r2SCAN-D4/SMD//B3LYP-D4 run on transformation of Si(OH)3(OSi(OH)3) into Si(OH)3(OP(O)(OH)2) by aqueous H3PO4 with release of Si(OH)4, 1 M undissociated species in pure water, implicit solvent only (remark: checked against only a few measurements) finished: ΔrG(25 °C) = 7.6 kJ mol⁻¹
CCSD(T)//ωB97X-D3(BJ) run on dissociative attachment process e + MoClI → Cl + MoI⁻ in the gas phase (remark: not checked against measurements) finished: reaction threshold energy from thermochemistry at 0 K = 2.34 eV
DD-PBE0 on HSE06 geometries run on diamond cubic Si [Fd-3m], interstitial Re, charge -1, spin 1, about Td symmetry, nucleus: Si with 4 Si at 2.35 to 2.36 Å, 8.17 Å from the atom with the most spin, mean of 12 alike (remark: sensitive to the k-mesh) finished: net unpaired spin inside the atomic Voronoi polyhedron = 0.007 electrons
HSE06 (partly with r2SCAN force constants) + T-matrix and Boltzmann transport run on wurtzite aluminum nitride, boron interstitial, charge state +1, free-carrier scattering neglected, defect concentration 1 × 10²⁰ cm⁻³, directionally averaged (remark: the same calculation in r2SCAN missed its lab check on dopants that give free carriers; the defect's scattering is probably a little low) finished: suppression of the phonon thermal conductivity at 300 K = 53 %, 300 K thermal resistivity rise due to defects = 3.3 m K/kW
ωB97M-V without VV10//ωB97X-D3(BJ) run on gaseous Ti(SiH3)(OMe)3, name: trimethoxo(silyl)titanium finished: μ = 3.16 D
optB88-vdW//r2SCAN+rVV10 run on pristine Cu(111), reaction MoO2Cl2 → MoO2Cl* + Cl* at a full inhibitor layer of pyridine (bound by pyridine → C5H4N* + ½ H2; 4.7 per nm²), 1.48 nm² supercell (remark: not checked against measurements; the inhibitors move aside, over an unknown barrier) finished: transition-state energy relative to the separated reactants = 0.63 eV, shift of the transition-state energy by the inhibitor, inhibited less uninhibited surface, each at its best site = 1.43 eV, final-state energy with products adsorbed, relative to reactants at infinite separation = -0.46 eV
scalar-relativistic r2SCAN run on an isolated pair of neutral F and Hg atoms, lowest electronic state found, spin-unrestricted finished: expectation value of the total spin-squared operator S² at r = 1.2 Å = 0.75, expectation value of the total spin-squared operator S² at r = 1.3 Å = 0.75, expectation value of the total spin-squared operator S² at r = 1.4 Å = 0.75, expectation value of the total spin-squared operator S² at r = 1.5 Å = 0.75, expectation value of the total spin-squared operator S² at r = 1.6 Å = 0.75, expectation value of the total spin-squared operator S² at r = 1.8 Å = 0.76
HSE06 run on wurtzite zinc oxide [P63mc], vacancy-mediated lithium diffusion on the zinc sublattice, path: the lowest for long-range travel within one plane, charge -3 (remark: the pair may not be bound; not checked against measurements) finished: migration energy = 1.13 eV
optB88-vdW//rev-vdW-DF2 run on elementary step CH3NCCH2* → CH3NC* + CH2* on Si-terminated RhSi(011) in the MnP structure (b < a < c setting) (remark: not checked against measurements) finished: reaction energy at infinite separation of the adsorbed species = 0.79 eV
r²SCAN run on amorphous InGaZnO4 (a-InGaZnO4), O atom (bonded to 2 In and 3 Zn; to 1 In and 3 Zn without the defect; 3.28 Å from the defect) at interstitial H (charge -1; as a hydroxyl; nearest metals Zn at 2.4 Å, Zn at 2.5 Å, Ga at 2.5 Å, Ga at 2.5 Å and In at 2.8 Å) (remark: not checked against measurements; a learned potential made the glass; metals trap two of the electrons, and in HSE06 such forms are almost never as stable as charge +1; without the cell's charged background, about 0.2 eV higher per unit of positive charge; with the core hole its sign may differ) finished: initial-state chemical shift of the O 1s binding energy from its mean in the defect-free film = -0.34 eV, defect-induced initial-state shift in the O 1s binding energy of the same atom = 0.31 eV
RPBE//rev-vdW-DF2 run on elementary step W(OH)Cl4* + H* → WCl4* + H2O* on W(110) (remark: this method puts whole depositions too far uphill) finished: reaction energy at infinite separation of the adsorbed species = 0.76 eV
r2SCAN+rVV10 run on Au/InSe monolayer with one upper-face Se monovacancy (one Au atom, no substrate), at the energy maximum along the penetration reaction coordinate finished: z (mid-plane of the sheet = 0) = -3.95 angstrom, Bader effective charge of Au, positive for electron loss = -0.08 e, m_Hirshfeld(Au) = 0.28 μB, spin moment of the whole cell (N↑ − N↓) = 1 μB, shortest gold–selenium distance = 2.52 angstrom, shortest gold–indium distance = 2.84 angstrom
r2SCAN + transition-state theory with a kT/h prefactor run on a Si dangling bond (backed by three C) near the interface of SiO2 on the polar faces of 4H-SiC, 0.8 Å into the 4H-SiC from interface 1, the Si face, (0001), of 4H-SiC against SiO2, total charge 0, reaction: Si• + H2 → Si-H + H (remark: one path at one site in one model; the released atom ends up bonded, not free; the same calculation in HSE06 missed its lab check) finished: order of magnitude, log10(k/s⁻¹), of the forward rate with zero-point vibrational energy correction at 125 °C = 2.8, order of magnitude, log10(k/s⁻¹), of the forward rate with zero-point vibrational energy correction at 400 °C = 7.2, log10 of the ZPE-corrected reverse rate constant in s⁻¹ at 125 °C = -11.2, log10 of the ZPE-corrected reverse rate constant in s⁻¹ at 400 °C = -1.1
HSE06 run on boron nitride (BN) [F-43m], chlorine dopant on a nitrogen site (remark: a charge may not be stable; the host's gap may be too narrow) finished: acceptor ionization energy (0/1−) = 5.51 eV, (0/1−) defect level below the bottom of the conduction band = 0.28 eV, (1−/2−) defect level above the top of the valence band = 5.56 eV, (1−/2−) defect level below the bottom of the conduction band = 0.23 eV
LC-ωPBE-D3(BJ)/SMD//B3LYP-D4 with no outer waters run on aqueous conversion of [CeF2(H2O)6]²⁺ (dodecahedral, singlet) to [CeF2(H2O)7]²⁺ (tricapped trigonal prismatic, singlet), any H2O consumed or released counted as liquid water (remark: not checked against measurements) finished: Gibbs energy change under standard-state conditions at 25 °C = 28.4 kJ mol⁻¹
harmonic transition-state theory on optB88-vdW//rev-vdW-DF2 run on reaction Mo((CH3)3CN)2(CH3)Cl* + H* → Mo((CH3)3CN)2Cl* + CH4* on Mo(110) (remark: the same calculation in rev-vdW-DF2 missed its lab check on barriers; further bonds break past the saddle) finished: log10 of the site-normalized backward rate constant in s⁻¹ at unit coverages, 300 °C = 3.0
ωB97X-D3(BJ) run on gaseous La(OMe)⁻, doublet, anion of: methoxolanthanum finished: La–O distance = 2.175 angstrom
HSE06-D3(BJ)//r2SCAN+rVV10 run on fluorinated α-Al2O3(0001) with 10.2 F/nm², reaction Al(CH3)2* + F* + Al(CH3)3(g) → Al(CH3)3* + AlF(CH3)2(g) at a top Al atom (originally bonded to 3 F and 3 O), reconstructed surface, 1.37 nm² cell (remark: not checked against measurements; a state may be metastable; the starting site has a lower form; the surface has many rebuilt forms, and lower ones may exist) finished: reaction energy ΔE for taking up the ligand = -0.03 eV
PBEsol on rescaled r2SCAN geometries run on NiAl [Pm-3m], free-standing 0.47 nm diameter [110] nanowire, 6 atoms per repeat, as Al3Ni3, 300 K, current along the wire (remark: not checked against measurements; functionals differ widely on its moments; its moments gain little, and may vanish with more k-points) finished: ballistic conductance Gb = 3.84 G₀, specific ballistic conductance Gb/A = 1.71 ×10¹⁵ S/m², ballistic conductance per unit area normalised by its bulk value = 1.66, bulk-normalized conductivity (CRTA, same τ as bulk) = 1.59
HSE06 on r2SCAN geometries run on indium gallium oxide (amorphous, 3 In per 1 Ga), O atom (bonded to 4 In; 2.91 Å from the defect) at an O vacancy holding two H (charge +2; as one H on metal and a hydroxyl; the missing O was bonded to 2 In and 2 Ga; nearest metals Ga at 2.0 Å, In at 2.2 Å, Ga at 2.2 Å, In at 2.7 Å and Ga at 3.4 Å) (remark: such values missed their lab check; a learned potential made the glass) finished: NQCC C_Q for ¹⁷O = 1.29 MHz
transition-state theory on PBE0-D3(BJ) on r2SCAN+rVV10 geometries run on hydrogenated amorphous silicon carbonitride (a-SiCN:H, 21 at.% H, Si46N32C26H28 cell), one HCl molecule (remark: not checked against measurements; the glass is a bond-switching model; may hold only below about 10^2 Pa; for the intact gas, which may also react with the glass; may be too low, as a cell with no path isn't counted; uncertain by an order of magnitude or more; a real film may be far more permeable) finished: log10 of the permeability in mol/(m s Pa) (dilute gas, 25 °C, median from one cell) = -28.4
B2GP-PLYP-D3(BJ)//ωB97X-D3(BJ) run on the gas-phase dissociative electron attachment e⁻ + SbMe2(SMe) → SbMe(SMe) + CH3⁻ (remark: not checked against measurements) finished: reaction threshold energy from thermochemistry at 0 K = 2.38 eV
r2SCAN+rVV10//rev-vdW-DF2 run on the reaction CNH* → NH* + C* on Co/Si-terminated CoSi(100) (remark: the same calculation in rev-vdW-DF2 missed its lab check; the slab's lower magnetic state isn't used) finished: Ea from the adsorbed reactant = 1.91 eV
transition-state theory on r2SCAN+rVV10 run on methylated amorphous SiO2 as a model for SiOCH, with 2.8 Si–CH3 nm⁻² and 1.4 OH nm⁻², reaction pyrrole → NC4H4* + H* (by N-H scission, opening one of the surface's Si-O bonds), 1.45 nm² supercell, gas pressure 10 Pa (remark: this method missed its lab check on sticking probabilities; one patch of a glass that a learned potential made; the slab may have a lower form; with estimated vibrations) finished: log10 of the pre-exponential factor for the reaction from the adsorbed state in s⁻¹ at 250 °C = 11.7, log10 of the rate constant from the adsorbed state in s⁻¹ at 250 °C = -7.6
scalar-relativistic r2SCAN run on isolated N⁰–Nb⁰ atom pair, lowest state identified, spin-unrestricted SCF finished: expectation value of the total spin-squared operator S² at r = 0.15 Å = 0.00, expectation value of the total spin-squared operator S² at r = 0.2 Å = 0.00, expectation value of the total spin-squared operator S² at r = 0.25 Å = 2.00, expectation value of the total spin-squared operator S² at r = 0.3 Å = 2.01, expectation value of the total spin-squared operator S² at r = 0.35 Å = 2.01, expectation value of the total spin-squared operator S² at r = 0.4 Å = 2.00
r2SCAN-D4//ωB97X-D3(BJ) run on the gas-phase ligand exchange InF3 + Al(CH3)3 → In(CH3)F2 + Al(CH3)2F (remark: not checked against measurements) finished: enthalpy change of the reaction at 298 K = -166.8 kJ mol⁻¹
ωB97M-V/SMD//B3LYP-D4 run on second transition state in the aqueous cleavage of the Si-O bond of Si(OH)3-OPO(OH)2 (a cluster model of phosphosilicate glass) by water, 3 further explicit waters, in pure water, associative path; at this point: H transfer finished: Wiberg bond index of the Si–O bond to the leaving group = 0.48, IAO net charge q(Si) of the central atom = 1.89 e, IAO-derived partial atomic charge on the O being displaced = -0.99 e
LAK on r2SCAN geometries run on indium zinc oxide (amorphous, 1 In per 3 Zn), O atom (bonded to 1 In and 3 Zn; 2.87 Å from the defect) at an O vacancy (charge +2; the missing O was bonded to 1 In and 3 Zn; nearest metals In at 2.1 Å, Zn at 2.3 Å, Zn at 2.7 Å, Zn at 3.1 Å and Zn at 3.2 Å) (remark: such values missed their lab check; a learned potential made the glass) finished: NQCC C_Q for ¹⁷O = 4.17 MHz
RPBE run on CF on an initially clean (111) surface of CoSi2, topmost layers Si-Co-Si, 0.91 intact molecules per nm² (remark: not checked against measurements; at best metastable, as a reacted form is lower in r2SCAN+rVV10; a bond of the surface opens) finished: adsorption energy, negative when adsorption is favourable = -3.72 eV
harmonic transition-state theory on optB88-vdW//rev-vdW-DF2 run on the reaction CH3NCH2* → CH2NCH2* + H* on Mo/N-terminated β-Mo2N(001) (remark: the same calculation in rev-vdW-DF2 missed its lab check on barriers) finished: base-10 logarithm of the forward reaction rate constant in s⁻¹ at 200 °C = 6.6, base-10 logarithm of the forward reaction rate constant in s⁻¹ at 300 °C = 7.6, base-10 logarithm of the forward reaction rate constant in s⁻¹ at 400 °C = 8.4, reactive sticking coefficient at 300 °C (log10) = 0.0
r2SCAN ΔSCF on r2SCAN+rVV10 geometries run on bare Rh(111), O atom (bonded to N) of intact adsorbed NO, coverage 1.01 per nm² (remark: not checked against measurements) finished: EB(O 1s) + Φ(adsorbate-free surface) − EB(O 1s of O bonded to 2 H in gas-phase H2O) = -4.09 eV, O 1s BE shift due to initial-state effects, relative to O with bonds to 2 H in H2O vapor, with the adsorbate-free surface's WF added = 2.08 eV, relaxation contribution to the O 1s chemical shift relative to O bonded to 2 H in the free H2O molecule, after addition of the adsorbate-free substrate's work function = -6.17 eV
r²SCAN run on TiN(111)/o-Hf0.5Zr0.5O2/TiN(111) capacitor with 5.6 excess O atoms/nm², added C atom (bonded to 3 Ti at 2.08 to 2.21 Å and 2 Hf at 2.12 to 2.24 Å; 1.4 Å outside the electrode's outer plane that the polarization points towards) at interstitial C (1.4 Å outside the electrode's outer plane that the polarization points towards) in a stack (remark: one small model of the interface; the oxide has a head-to-head domain wall; includes a wider rearrangement of the stack) finished: ground-state atoms-in-molecules (AIM) charge on C = -2.01 e